Computed values

With r2SCAN+U, we obtain for Fe6OF11 (Cm) an electrons per atom (filled shells, Fe 3d) of 6.1, a band centre from the valence band top (filled shells, Fe 3d) of -3.89 eV, an electrons per atom (filled shells, O 2p) of 5.2, a band centre from the valence band top (filled shells, O 2p) of -3.31 eV, an electrons per atom (filled shells, F 2p) of 5.7 and a band centre from the valence band top (filled shells, F 2p) of -5.68 eV.
Calculations on Sr3Al2Bi4 (C2/c) with r2SCAN+rVV10 yield a bulk modulus of 35 GPa.